SnPbS2 (R-3m, No. 166) by r2SCAN -> theoretical density 6.320 g/cm3, average nearest-neighbor distance ⟨d_NN⟩ 2.932 Å, unit-cell parameter a 4.169 Å, lattice constant c 20.43 Å, average of the 6 shortest interatomic distances from the Sn site 2.915 Å; vs lab value: SnPbS2 (teallite, Pnma): density 6.501 g/cm³
Sn3Zn7 (C2/m, No. 12) by PBEsol -> theoretical density 7.253 g/cm3, average nearest-neighbor distance ⟨d_NN⟩ 2.606 Å, unit-cell parameter a 14.11 Å, unit-cell edge length b 3.926 Å, lattice constant c 7.264 Å, β angle of the conventional unit cell 112.2 degrees